Calculated properties

Within r2SCAN, an O atom (bonded to 1 In and 2 Ga; 3.13 Å from the defect) at interstitial H (charge -1; as H on metal; nearest metals Ga at 1.8 Å, In at 1.9 Å, Ga at 2.8 Å, Ga at 3.0 Å and Zn at 3.2 Å) in a-InGaZnO (In:Ga:Zn = 1:4:1) (remark: not checked against measurements; a learned potential made the glass; usually not the lowest form at this charge; without the cell's charged background, about 0.2 eV higher per unit of positive charge; with the core hole its sign may differ) is found to have an initial-state contribution to the O 1s binding energy shift from the average over O atoms in the defect-free film of -0.56 eV and an O 1s binding energy shift without final-state effects, relative to the same atom in the absence of the defect of -0.04 eV.

Within r2SCAN+rVV10, interstitial Mn in MgZnSe2 (space group P-4m2) (an ordered alloy) is found to have a nearest-neighbor Mn-Se distance (charge state +2) of 2.48 angstrom, a nearest-neighbor Mn-Se distance (charge state +1) of 2.44 angstrom and a nearest-neighbor Mn-Se distance (charge state 0) of 2.37 angstrom.